{"compound": "uncovered Ir(111) surface", "system": "etch step HBr(g) → Br (on 3 Ir) + H (on 1 Ir) (HBr breaking its H-Br bond), 1.02 nm² cell", "method": "r2SCAN+rVV10", "zero-point energy correction to the reaction energy, from separated reactants to product [eV]": 0.04}